At the r²SCAN+rVV10 level, a short-circuited Al(001)/KNbO<sub>3</sub>(001)/Al(001) capacitor with a tetragonal P4mm film (16 cation planes thick, ending in NbO2 below and KO above, fcc Al strained to fit the film, abrupt single-domain model, polarized away from the top interface, at the interface that the polarization points away from) (remark: not checked against measurements; an electrode reconstructed) shows a 2D density of O(film)···Al(electrode) close contacts of 6.3 per nm², a length of the shortest contact between oxygen in the film and aluminum in the electrode of 1.74 Å, an interatomic distance averaged over O(film)···Al(electrode) contacts of 1.74 Å, a 2D density of K(film)···Al(electrode) close contacts of 31.7 per nm², a length of the shortest contact between potassium in the film and aluminum in the electrode of 3.14 Å and an interatomic distance averaged over K(film)···Al(electrode) contacts of 3.41 Å.